Computed values

DFT (LDA) run on AlB3As4 in P-43m, -4.5% biaxial strain in the (001) plane, other dimensions held (remark: doubtful: it includes the strain energy of another functional's geometry) finished: E(ε) − E(0) = 54.93 meV per atom